1. gaseous CuHCl⁻, singlet, anion of: chlorohydridocopper: ωB97X-D3(BJ) distance between the copper and hydrogen atoms 1.534 Å, distance between the copper and chlorine atoms 2.185 Å, angle between the Cu–Cl and Cu–H bonds 180 deg
2. gaseous CuH2, name: copper dihydride: ωB97X-D3(BJ) Cu–H interatomic distance (central atom to ligand) 1.518 Å, H–Cu–H valence angle 121 deg